Simulation summary

La4PdPt3P2As2O4 in Fmm2; DFT (PBEsol); average volume per atom 18 A^3/atom
(11-20)-oriented TiCuAl2 surface in R-3m, t_film = 7.1 Å; hybrid DFT (HSE06); N(E) within ~0.2 eV of E_F 0.509 states/eV per atom